Computed values

With DFT-LDA, we obtain for the (110) surface of VB (Fm-3m) (10.6 Å film) a density of states within about 0.2 eV of the Fermi level of 0.710 states/eV per atom.
With r2SCAN meta-GGA, we obtain for Al3 S4 (#227) (remark: doubtful) a density of states within about 0.4 eV of the Fermi level of 0.215 states/eV per atom.